Simulation summary

CaMnCl4 (No. 10) / rVV10 / net magnetic moment μ 0.83 μB per atom
CrPd2O6 (No. 12), two-dimensional (2D) nanosheet, 2-layer stack / HSE06 hybrid DFT / net magnetic moment μ 0.22 μB per atom
UFe2CSi (No. 63), (100) slab, film thickness 7.3 Å / DFT-LDA / net magnetic moment μ 0.21 μB per atom
CoPd4Al5 (No. 123), (110) slab, film thickness 6.3 Å / r2SCAN meta-GGA / net magnetic moment μ 0.09 μB per atom
tetragonal BaFe2As2, (101) slab, film thickness 3.7 Å / GGA-PBEsol / net magnetic moment μ 0.89 μB per atom
PrCo2Si2 (I4/mmm) / PBEsol+SOC / net magnetic moment μ 0.37 μB per atom
LaCoO3 (Pnma), (100) surface, 10.6 Å film / r2SCAN meta-GGA / net magnetic moment μ 0.48 μB per atom
CoNi4 (No. 87), (100) slab, film thickness 8.2 Å / GGA-PBEsol / net magnetic moment μ 0.89 μB per atom
CoPt2Ni (No. 25) / OFR2 / net magnetic moment μ 0.83 μB per atom
NpAsS (P4/nmm) / PBEsol+SOC (remark: doubtful: differences from other cells or methods may come from unequal k-meshes, smearings or other settings) / net magnetic moment μ 1.03 μB per atom
CeAl (No. 63), (110) slab, film thickness 8.6 Å / PBEsol+SOC / net magnetic moment μ 0.41 μB per atom
Cr2Pd2C (R-3m), (10-11) surface, 9.6 Å film / HSEsol / net magnetic moment μ 1.20 μB per atom
MoMn2Al, (110)-oriented film, t ≈ 8 Å, outermost Al atoms replaced with In / GGA-PBEsol / net magnetic moment μ 0.57 μB per atom
RbCrVCl6 (No. 149) / HSE06 hybrid DFT / net magnetic moment μ 0.67 μB per atom
Ti2Co3Pt3 (No. 166) / LDA (VWN) / net magnetic moment μ 0.33 μB per atom
CsGdTe4 (P4/nbm) / HISS / net magnetic moment μ 1.17 μB per atom